We ran DFT (PBEsol) on Fe_Cu (next to 3 In and 6 Y) in Y-Cu-In compound YCuIn (P31m) (substitution level 1/9) and found that its substitution energy is 0.93 eV.

We ran HSE06 hybrid DFT on the (100) face of niobium copper silicide (Nb2CuSi2) (Immm) (thickness t = 7.3 Å) and found that its electronic density of states near the Fermi level (within about 0.2 eV) is 0.469 states/eV per atom.

We ran r2SCAN meta-GGA on Au_Ir in L12 Ir3Ti (Pm-3m) (substitution level 1/24) and found that its electronic density of states near the Fermi level (within about 0.4 eV) is 0.658 states/eV per atom.

When Li2HfTiRh2Pb2 (P-4m2) is calculated with HSE06 hybrid DFT, the median optical transition energy is 3.538 eV and the formation energy referenced to the F-43m phases of LiHfRhPb and LiTiRhPb is 3.062 meV/atom.

We ran optB88-vdW on the (110) face of Ni-Cu-Al compound Ni4CuAl5 (P4/mmm) (thickness t = 8.2 Å) and found that its theoretical energy gap is 0.00 eV.

We ran vdW-DF-cx on the Ca-Au-Cu compound CaAuCu4 (F-43m) and found that its electronic density of states near the Fermi level (within about 0.4 eV) is 0.410 states/eV per atom.

We ran r2SCAN meta-GGA on the (11-20) face of Mg-Ag-In compound Mg2Ag3In (P-3m1) (thickness t = 7.0 Å) and found that its vacuum work function is 4.20 eV.

When the Sr-Ag-Al compound Sr2AgAl (P21/m) is calculated with TM, the electronic density of states near the Fermi level (within about 0.2 eV) is 0.695 states/eV per atom.

When hafnium zirconium aluminum arsenide (HfZr5AlAs2) (Amm2) is calculated with DFT-LDA, the electronic density of states near the Fermi level (within about 0.4 eV) is 0.556 states/eV per atom.

When Sr2Rh5Sb4 (Fmmm) is calculated with HSE06 hybrid DFT, the electronic density of states near the Fermi level (within about 0.4 eV) is 0.410 states/eV per atom.

When a thin (10-10)-oriented layer of rhodium palladium arsenide (RhPdAs) (film thickness ~11 Å, plane indexed on the ordered lattice) is calculated with HISS, the electronic density of states near the Fermi level (within about 0.2 eV) is 0.222 states/eV per atom.

We ran r2SCAN meta-GGA on Al3Cu3Ni3NbTi2 (Imm2) and found that its bulk modulus B0 is 171 GPa.

When Sc_Zr in Mg-Zr-Cu compound Mg3ZrCu4 (R-3m) (substitution level 1/4) is calculated with HSE06 hybrid DFT (remark: doubtful: it includes the strain energy of another functional's geometry), the substitution energy is -0.34 eV.

We ran PBEsol+SOC on Bi_S (site 3 of 3) in yttrium manganese aluminum sulfide (Y3MnAlS7) (P63) (substitution level 1/14) (remark: not the ground state) and found that its total spin magnetic moment of the cell is 8.984 μB, its highest spin magnetic moment among all atomic sites is 3.970 μB and its largest orbital moment magnitude on any atom is 0.058 μB.

We ran r2SCAN meta-GGA on the Co-Ni-Al compound Co2NiAl4 (R3m) and found that its electronic density of states near the Fermi level (within about 0.2 eV) is 0.459 states/eV per atom, its degree of spin polarisation around EF is -24.91 % and its highest spin magnetic moment among all atomic sites is 1.403 μB.

We ran DFT (PBEsol) on HfPtCuIn (F-43m) and found that its second-order elastic constant C44 is 80.44 GPa and its isotropic Poisson ratio (VRH) is 0.389.

When the (110) face of Y-Ru-Pt compound Y4RuPt3 (P4/mmm) (thickness t = 9.7 Å) is calculated with r2SCAN meta-GGA, the average distance from each atom to its closest neighbor is 2.863 Å, the slab thickness d between the centres of the outermost atoms is 7.422 Å and the shortest interatomic distance is 2.741 Å.

When the (101) surface of AgAl4 (I4/mmm) (11.4 Å film) is calculated with mBEEF, the vacuum work function is 4.35 eV.

When neutral V_Cs in cesium iridium fluoride (Cs2IrF6) (Fm-3m) (36 atoms per supercell, pure elements as reference) is calculated with DFT-LDA (remark: doubtful: it includes the strain energy of another functional's geometry), the E_form is 5.32 eV.

We ran DFT (PBEsol) on the (110) surface of zinc-blende CdSe (F-43m) (4.3 Å film) and found that its theoretical energy gap is 1.87 eV. Experiment gives bulk CdSe (sphalerite, F-43m) a band gap of 1.7 eV (300 K, direct).

When the Ga5As4Sb(100) surface (I-4) (thickness t = 18.2 Å) is calculated with HSE06 hybrid DFT, the conduction band minimum below the vacuum level is 3.34 eV.

We ran HSE12s on the (11-20) face of calcium niobium boride (CaNbB4) (P6/mmm) (thickness t = 6.2 Å) (remark: doubtful: it includes the strain energy of another functional's geometry) and found that its γ_surf is 2.76 J m⁻².

When neutral V_S (site 2 of 4) in Zn5MgS4Se2 (P3m1) (36 atoms per supercell, pure elements as reference) is calculated with DFT (PBEsol), the E_form is 3.82 eV.

When a thin (100)-oriented layer of yttrium hafnium antimonide (YHfSb) (thickness t ≈ 8 Å (ordered-cell indices), Lu substitution at the outermost Y sites) is calculated with r2SCAN meta-GGA, the electronic density of states near the Fermi level (within about 0.2 eV) is 0.968 states/eV per atom.